{"formula": "gas-phase dissociative ionization e⁻ + Ta(NtBu)(NMe2)3 → Ta(NMe2)3 + NtBu⁺ (rearranged) + 2 e⁻", "xc": "PBE0-D3(BJ)//ωB97X-D3(BJ)", "remark": "not checked against measurements", "thermochemical threshold at 0 K [eV]": 12.05}
{"formula": "wurtzite gallium nitride", "case": "boron–vacancy defect pair (BGa–VGa), total magnetic moment 2 μB for q = +1 and 3 μB for q = 0", "xc": "HISS", "remark": "the same atoms are lower as another defect; may be a broken-symmetry spin state; the spin is unsure; such barriers missed their lab check, and real ones can be far lower", "classical hole capture barrier at charge 0 from the configuration coordinate diagram [eV]": 0.12, "Eb (Marcus), hole capture, q = 0 [eV]": 0.14}
{"formula": "the gas-phase reaction GaMe2(OiPr) + NH3 → GaMe2(NH2) + iPrOH", "xc": "ωB97M(2)//PBE0-D3(BJ)", "remark": "not checked against measurements; the saddle lies below the separated products; the reactants first form a complex; the barrier from the reactants' complex may be much higher", "enthalpy of activation at 298 K (one step, relative to separated reactants) [kJ/mol]": -15.7}
{"formula": "gas-phase dissociation Cu(dmap) → Cu + dmap", "case": "dmap: 1-dimethylamino-2-propoxo", "xc": "r²SCAN-D4//ωB97X-D3(BJ)", "remark": "not checked against measurements", "BDE at 0 K [eV]": 2.89}